DFT-r2SCAN run on CuMo2O7 in P-1 finished: mass density = 5.10 g cm⁻³, energy above the lowest-energy combination of other phases = 53 meV per atom, cohesion energy = 5.27 eV/atom
DFT-r2SCAN run on half-Heusler NbIrGe in F-43m finished: mass density = 11.08 g cm⁻³, energy above the lowest-energy combination of other phases = -200 meV per atom, cohesion energy = 6.54 eV/atom
DFT-r2SCAN run on KMn3O6 in Cm finished: mass density = 3.56 g cm⁻³, cohesion energy = 4.77 eV/atom
r²SCAN+U+rVV10 run on MgCoWCl7 in P2/c finished: mass density = 3.25 g cm⁻³, energy above the lowest-energy combination of other phases = 39 meV per atom
DFT-r2SCAN run on MgPdCuAu in I-4m2 finished: mass density = 10.84 g cm⁻³, cohesion energy = 3.68 eV/atom, density of states at the Fermi level = 0.269 per eV per atom
DFT-r2SCAN run on Na3TcCl6 in R-3 finished: mass density = 2.59 g cm⁻³, energy above the lowest-energy combination of other phases = 59 meV per atom, cohesion energy = 3.33 eV/atom
DFT-r2SCAN run on ZrIr in Pnma finished: mass density = 12.82 g cm⁻³, energy above the lowest-energy combination of other phases = 19 meV per atom, cohesion energy = 7.36 eV/atom, density of states at the Fermi level = 0.51 per eV per atom
r²SCAN+rVV10 run on La2GeAs in Cmcm finished: mass density = 6.21 g cm⁻³, energy above the lowest-energy combination of other phases = 22 meV per atom, cohesion energy = 5.27 eV/atom, density of states at the Fermi level = 0.41 per eV per atom
DFT-r2SCAN run on CuCoF6 in R-3 finished: mass density = 4.64 g cm⁻³, energy above the lowest-energy combination of other phases = -16 meV per atom, cohesion energy = 3.65 eV/atom
DFT-r2SCAN run on Ba2ZrSnO6 in Fm-3m, non-spin-polarized finished: mass density = 6.67 g cm⁻³, cohesion energy = 6.06 eV/atom
DFT-r2SCAN run on UNiSi3 in Cmmm, non-spin-polarized finished: mass density = 8.02 g cm⁻³, cohesion energy = 5.21 eV/atom, density of states at the Fermi level = 0.821 per eV per atom
DFT-r2SCAN run on Pt2CuZn in R-3m, non-spin-polarized finished: mass density = 15.74 g cm⁻³, cohesion energy = 4.59 eV/atom, density of states at the Fermi level = 0.17 per eV per atom
DFT-PBE run on K2SiO3 in Cmc21 finished: mass density = 2.47 g cm⁻³, energy above the lowest-energy combination of other phases = 14 meV per atom, cohesion energy = 4.92 eV/atom; vs experiment: K2SiO3 (orthorhombic): density 2.417 g/cm³
r²SCAN+rVV10 run on LuBiO2Cl2 in P4mm finished: mass density = 7.92 g cm⁻³, energy above the lowest-energy combination of other phases = 28 meV per atom, cohesion energy = 5.03 eV/atom
r²SCAN+rVV10 run on Ca(SH)2 in P-3m1 finished: mass density = 1.86 g cm⁻³, energy above the lowest-energy combination of other phases = 51 meV per atom, cohesion energy = 3.66 eV/atom
r²SCAN+D4 run on (C4H7N)2(Br2) in C2/m finished: mass density = 1.68 g cm⁻³, energy above the lowest-energy combination of other phases = 273 meV per atom